When H_i-V_Ga in wurtzite gallium nitride (space group P63mc) (charge 0, spin 1, about Cs symmetry, nucleus: Ga with 4 N at 1.93 to 1.94 Å, 1.94 Å from the atom with the most spin, mean of 2 alike) is calculated with r²SCAN on HSE06 geometries, the e²qQ/h for ⁶⁹Ga is 8.77 MHz and the local spin population from Voronoi analysis is -0.003 electrons. When the point defect Cr_Ga in monoclinic gallium(III) oxide (charge +1, spin 1, on the Ga site with 6 O at a mean 2.00 Å, about Cs symmetry, nucleus: Ga with 6 O at 1.93 to 2.12 Å, 3.14 Å from the atom with the most spin, mean of 2 alike) is calculated with DD-PBE0 on HSE06 geometries, the e²qQ/h for ⁶⁹Ga is 10.4 MHz and the local spin population from Voronoi analysis is 0.002 electrons. When O_i-H_i in IGZO (space group P2/m) (Ga and Zn ordered in rows, charge 0, spin 1/2, about C1 symmetry, nucleus: Ga with 5 O at 1.84 to 2.17 Å, 3.58 Å from the atom with the most spin) is calculated with PBEsol on HSE06 geometries (remark: this charge is never the stable one), the e²qQ/h for ⁶⁹Ga is 10.9 MHz and the local spin population from Voronoi analysis is 0.003 electrons.